DFT results

According to SevenNet-0 (machine-learned potential), RbNaMg₂F₆ (P4/mmm, No. 123) has a ΔH_mix relative to RbMgF₃ (Pm-3m) and NaMgF₃ (Pm-3m) of 2.674 meV/atom.